Simulation summary

RbCdCl3 [Pnma], Cd vacancy / r2SCAN+rVV10 with HSE06 band edges / spectral width of the emission at room temperature (e⁻ capture, initial q = -1): 0.69 eV
triclinic Ga3AlO6 [#2], Al monovacancy (V_{Al}) / r2SCAN with HSE06 band edges / spectral width of the emission at room temperature (e⁻ capture, initial q = -2): 0.67 eV
monoclinic BiIn2GaS6 [#11], In antisite on the Bi site (In_{Bi}) / r2SCAN+rVV10 with HSE06 band edges (remark: further charges may be stable) / luminescence band width at room temperature for capture of a hole by the defect with charge -1: 0.37 eV
elpasolite Cs2NaErCl6, Cl monovacancy (V_{Cl}) / r2SCAN+rVV10 with HSE06 band edges / luminescence band width at room temperature for capture of a hole by the defect with charge 0: 0.58 eV
orthorhombic LaV2O6(IO3) [#57], La self-interstitial (La_{i}) / r2SCAN with HSE06 band edges (remark: further charges may be stable) / luminescence band width at room temperature for capture of a hole by the defect with charge +2: 0.50 eV
orthorhombic BaCuScS3 [#63], S monovacancy (V_{S}), 8f lattice site located at 0, 0.37, 0.55 / r2SCAN with HSE06 band edges (remark: further charges may be stable) / luminescence band width at room temperature for capture of a hole by the defect with charge +1: 0.43 eV
scheelite-type yttrium orthovanadate, O self-interstitial (O_{i}) / r2SCAN with HSE06 band edges / luminescence band width at room temperature for capture of a hole by the defect with charge -2: 0.65 eV
cubic Ga4AsP3 [#215], substitutional Mn impurity at the Ga site (Mn_{Ga}) / r2SCAN with HSE06 band edges / spectral width of the emission at room temperature (e⁻ capture, initial q = 0): 0.23 eV
alpha-Ga4GeO8, substitutional Mg impurity at the Ga site (Mg_{Ga}), Wyckoff position 4i (0.24, 0, 0.64) / DD-RSH-CAM (remark: further charges may be stable) / spectral width of the emission at room temperature (e⁻ capture, initial q = 0): 0.77 eV
trigonal SrGeTeO6 [#149], substitutional Sb impurity at the Te site (Sb_{Te}) / r2SCAN with HSE06 band edges (remark: further charges may be stable) / spectral width of the emission at room temperature (e⁻ capture, initial q = 0): 0.71 eV
sinoite (disilicon dinitride oxide), substitutional Fe impurity at the Si site (Fe_{Si}) / HSE / luminescence band width at room temperature for capture of a hole by the defect with charge -2: 0.70 eV
orthorhombic LiNb6Cl19 [#51], Cl monovacancy (V_{Cl}), 2f site at (0.25, 0.5, 0.58) / r2SCAN+rVV10 with HSE06 band edges (remark: further charges may be stable) / luminescence band width at room temperature for capture of a hole by the defect with charge 0: 0.23 eV
B1 calcium selenide, Ca monovacancy (V_{Ca}) / r2SCAN+rVV10 with HSE06 band edges / spectral width of the emission at room temperature (e⁻ capture, initial q = -1): 0.37 eV
hafnon (hafnium silicate), O monovacancy (V_{O}) / DD-RSH-CAM / spectral width of the emission at room temperature (e⁻ capture, initial q = +1): 0.82 eV
monoclinic zinc oxysulfate (Zn3O(SO4)2) [#11], Li at an interstitial site (Li_{i}) / r2SCAN with HSE06 band edges (remark: further charges may be stable) / luminescence band width at room temperature for capture of a hole by the defect with charge 0: 0.93 eV
tetragonal ScGeSbO6 [#102], Ge monovacancy (V_{Ge}) / r2SCAN with HSE06 band edges (remark: further charges may be stable) / spectral width of the emission at room temperature (e⁻ capture, initial q = -3): 0.67 eV
trigonal BaSr2As2 [#164], substitutional Co impurity at the Sr site (Co_{Sr}) / r2SCAN+rVV10 with HSE06 band edges / luminescence band width at room temperature for capture of a hole by the defect with charge -1: 0.30 eV
triclinic Zr2ON2 [#1], substitutional C impurity at the O site (C_{O}), Wyck. 1a, frac. coords. 0.29 0.3 0.82 / r2SCAN with HSE06 band edges (remark: further charges may be stable) / spectral width of the emission at room temperature (e⁻ capture, initial q = +3): 0.57 eV
MgCN2 [R-3m], V on Mg's site / r2SCAN with HSE06 band edges / spectral width of the emission at room temperature (e⁻ capture, initial q = +1): 0.66 eV
monoclinic Cs3Al2Sb3 [#11], Sb self-interstitial (Sb_{i}) / r2SCAN+rVV10 with HSE06 band edges / luminescence band width at room temperature for capture of a hole by the defect with charge 0: 0.27 eV
orthorhombic YSi3N5 [#19], substitutional Al impurity at the Si site (Al_{Si}), Wyck. 4a, frac. coords. 0.04 0.96 0.04 / r2SCAN with HSE06 band edges (remark: further charges may be stable) / spectral width of the emission at room temperature (e⁻ capture, initial q = 0): 0.59 eV
hexagonal gallium(II) sulfide (GaS) [#187], S monovacancy (V_{S}), Wyckoff position 2g (0, 0, 0.35) / r2SCAN+rVV10 with HSE06 band edges / luminescence band width at room temperature for capture of a hole by the defect with charge -1: 0.35 eV
β-Ca3Al2N4, Ca antisite on the Al site (Ca_{Al}) / r2SCAN with HSE06 band edges (remark: further charges may be stable) / spectral width of the emission at room temperature (e⁻ capture, initial q = 0): 0.56 eV
A-type Y2O3 [P-3m1], Mg on Y's site / r2SCAN with HSE06 band edges (remark: further charges may be stable) / spectral width of the emission at room temperature (e⁻ capture, initial q = 0): 0.71 eV
tetragonal perovskite barium titanate, substitutional Al impurity at the Ti site (Al_{Ti}) / r2SCAN with HSE06 band edges (remark: By its imaginary polar vibration the perfect crystal would distort at 0 K, and these numbers are for the undistorted form) / spectral width of the emission at room temperature (e⁻ capture, initial q = 0): 0.60 eV
tetragonal SrTe3O8 [#84], substitutional F impurity at the O site (F_{O}), 8k site at (0.19, 0.59, 0.19) / r2SCAN with HSE06 band edges / luminescence band width at room temperature for capture of a hole by the defect with charge -1: 0.63 eV
In2AlAs3 [I-4m2], As on Al's site / r2SCAN+rVV10 with HSE06 band edges / spectral width of the emission at room temperature (e⁻ capture, initial q = +1): 0.24 eV
beta-NaFeO2-type zinc germanium nitride, substitutional Cr impurity at the Zn site (Cr_{Zn}) / r2SCAN with HSE06 band edges / spectral width of the emission at room temperature (e⁻ capture, initial q = +2): 0.54 eV
rhombohedral RbDyO2 [#166], Rb antisite on the Dy site (Rb_{Dy}) / r2SCAN with HSE06 band edges (remark: further charges may be stable) / spectral width of the emission at room temperature (e⁻ capture, initial q = -1): 0.58 eV
GaAl3P4 [P-43m], P on Ga's site / HSE / luminescence band width at room temperature for capture of a hole by the defect with charge +1: 0.30 eV
triclinic Ge8Se7S [#2], substitutional Ga impurity at the Ge site (Ga_{Ge}), Wyckoff position 2i (0.35, 0.46, 0.12) / r2SCAN+rVV10 with HSE06 band edges / spectral width of the emission at room temperature (e⁻ capture, initial q = 0): 0.28 eV
CuAu-ordered InAlAs2, As monovacancy (V_{As}) / r2SCAN+rVV10 with HSE06 band edges (remark: further charges may be stable) / luminescence band width at room temperature for capture of a hole by the defect with charge -1: 0.43 eV